Q: What does LDA give for orthorhombic Th4N2Bi2SO [C222, no. 21]?
A: The computed band gap E_g is 0.2 eV.

Q: What does PBEsol give for tetragonal Ta3W2Mo (110) [P4/mmm, no. 123] (4.5 Å slab)?
A: The mean density of states in a window of roughly ±0.2 eV centred on E_F is 1.280 states/eV per atom.

Q: What does HSE06 give for a substitutional barium impurity at the strontium site (Ba(Sr)) (site 2 of 2) in monoclinic Sr2ZnAl3 [Cm, no. 8] (1/8 substitution)?
A: The mean density of states in a window of roughly ±0.4 eV centred on E_F is 0.379 states/eV per atom.

Task: estimate the r2SCAN result for a substitutional nitrogen impurity at the carbon site (N(C)) in tetragonal MgScZr2C [P4/mmm, no. 123] (1/6 substitution).
Answer: ΔE_sub -2.2 eV

Task: estimate the DD-r²SCANH result for Pb substituting for Al (site 3 of 3) in Al4CO4 [Cmc21] (6.25% Pb).
Answer: computed energy of the lowest unoccupied state relative to the highest occupied state 3.206 eV, M_tot per cell 1 μB and maximum atom-resolved spin moment 0.267 μB

Q: What does HSE06 give for Hf substituting for Nb in Nb2Mo2C3 [C2/m] (1 in 8)?
A: The mean density of states in a window of roughly ±0.4 eV centred on E_F is 0.301 states/eV per atom.

Task: estimate the MACE-MPA-0 (machine-learned potential) result for Zr3Co2PdAl3 [P-62m].
Answer: stiffness matrix element C44 76.48 GPa, isotropic Poisson ratio (VRH) 0.344, longitudinal sound speed in the polycrystalline material 5.569 km/s, transverse wave speed c_T in a polycrystalline solid 2.716 km/s and θ_D^el 357.3 K

Task: estimate the MS-B86bl result for a neutral missing tin atom (v(Sn)) (site 1 of 5) in monoclinic Au6AgSn5 [Pm, no. 6] (24 atoms per supercell, pure elements as reference) (remark: doubtful: it includes the strain energy of another functional's geometry).
Answer: ΔE_f 1.2 eV

Q: What does MACE-MPA-0 (machine-learned potential) give for monoclinic Cu2Ge3O8 [C2/m, no. 12] (remark: not the ground state)?
A: The lowest optical phonon frequency at Γ (imaginary shown as negative) is 96.80 cm^-1.

Q: What does r2SCAN give for a substitutional tin impurity at the gallium site (Sn(Ga)) in orthorhombic BaAu2GaGe [Cmme, no. 67] (1/6 substitution)?
A: The ΔE_sub is 0.0 eV.

Task: estimate the LDA result for trigonal LiLuTe2 [P-3m1, no. 164] (remark: doubtful: it includes the strain energy of another functional's geometry).
Answer: enthalpy of formation -1.2 eV atom⁻¹

Task: estimate the HSE06 result for trigonal Y9In3O2 [P-3m1, no. 164].
Answer: mean density of states in a window of roughly ±0.4 eV centred on E_F 0.699 states/eV per atom

Task: estimate the LDA result for orthorhombic ordered Cd0.8Zn0.2S0.8Se0.2 (100) [Imm2, no. 44] (8.1 Å slab) (remark: doubtful: it includes the strain energy of another functional's geometry).
Answer: surface energy γ 0.5 J/m2

Q: What does HISS give for a sheet of MnNiS4 (remark: doubtful)?
A: The CBM depth below vacuum is 5.4 eV.

Q: What does HISS give for orthorhombic HfNb6MoN8 [Pmm2, no. 25]?
A: The mean density of states in a window of roughly ±0.4 eV centred on E_F is 0.130 states/eV per atom.

Q: What does r2SCAN give for hexagonal ScZnIn (11-20) [P63mc, no. 186] (6.7 Å slab)?
A: The computed band gap E_g is 0.0 eV.

Task: estimate the vdW-DF-cx result for the (100) surface of IrRhCo2 [I-4m2] (7.2 Å film).
Answer: mean density of states in a window of roughly ±0.2 eV centred on E_F 1.704 states/eV per atom, DOS spin polarization near E_F -23.70 % and maximum atom-resolved spin moment 1.789 μB

Task: estimate the PBEsol result for monoclinic ordered Zr0.5Ti0.5AsTe0.25Se0.75 [C2, no. 5].
Answer: mean density of states in a window of roughly ±0.4 eV centred on E_F 0.215 states/eV per atom and mixing enthalpy with respect to Imm2 ZrTiAs2Te2 and Imm2 ZrTiAs2Se2 14.31 meV/atom

Task: estimate the PET-MAD-S 1.6 (machine-learned potential) result for a neutral Ag-on-Y antisite in YScAgCu [P4mm] (32-atom cell, from the pure elements).
Answer: ΔE_f 0.6 eV

Q: What does PBEsol+SOC give for rhombohedral RbNdS2 (11-20) [R-3m, no. 166] (4.1 Å slab)?
A: The net spin moment is 0.7 μ_B/atom.

Q: What does PBEsol give for a neutral missing arsenic atom (v(As)) (site 3 of 6) in triclinic InGa3Al2As6 [P1, no. 1] (24 atoms per supercell, pure elements as reference)?
A: The ΔE_f is 3.1 eV.

Task: estimate the PBEsol result for a neutral missing strontium atom (v(Sr)) in tetragonal Sr4YSe5 [I4/m, no. 87] (30 atoms per supercell, pure elements as reference).
Answer: ΔE_f 2.2 eV

Task: estimate the MACE-MPA-0 (machine-learned potential) result for a substitutional chromium impurity at the molybdenum site (Cr(Mo)) (site 2 of 4) in tetragonal VMo7 [P4/mmm, no. 123] (1/28 substitution).
Answer: ΔE_sub 0.3 eV

Task: estimate the Stillinger-Weber (force field) result for monoclinic CdHg6SeTeS5 [Cm, no. 8].
Answer: K_0 61 GPa